Calculated properties

* amorphous hydrogenated silicon with 10 at.% hydrogen content (simulated as H12Si108), one Ar atom, at one cell's bottleneck, in a ring of 12 Si atoms, centred 1.52 Å from the nearest atom of the undisturbed glass, closest contact Ar to H 2.39 Å: r2SCAN+rVV10 (remark: a learned potential made the glass; bonds of the glass change) hop length d over the migration barrier 8.0 angstrom, maximum net host-atom displacement Δr_max for the jump 1.3 angstrom, single-jump Ea from the less stable side (coarser settings) 0.54 eV, energy barrier for that single jump from its lower-energy side at coarser settings 4.61 eV
* amorphous InGaZnO4 with a low mass density of 5.53 g cm⁻³, Zn atom (with a share of the trapped electrons; neighbours O at 1.98, 2.05 and 2.07 Å; nearest metal In at 2.57 Å; 2.03 Å from the defect) at an O vacancy (charge 0; the missing O was bonded to 3 In and 1 Zn; nearest metals In at 1.7 Å, Zn at 2.0 Å, In at 2.5 Å, In at 2.9 Å and In at 2.9 Å): LAK ΔSCF on r2SCAN geometries (remark: not checked against measurements; a learned potential made the glass) Zn 2p BE shift vs. mean Zn BE of the defect-free film 0.03 eV
* otherwise clean AlAs(110), reaction PH3(g) + CH3* → PH2* + CH4(g) (exchange with a surface group; the molecule's H atom bonds to the surface group's C atom, and the rest of the molecule stays on the surface) at a surface Al atom, a neighbouring As bears H, 1.36 nm² cell: ωB97M-V//r2SCAN+rVV10 (remark: not checked against measurements) activation energy with respect to the adsorbed reactant 1.31 eV, ΔE‡ measured from the infinitely separated reactants 0.23 eV, reverse reaction barrier relative to the adsorbed product state 1.10 eV
* H2O on the Si(100)-(2×1):F surface, one F on every dimer atom, coverage 0.85 per nm², intact: RPBE-D3//r2SCAN+rVV10 (remark: not checked against measurements) adsorption energy E_ads (negative = exothermic) -0.44 eV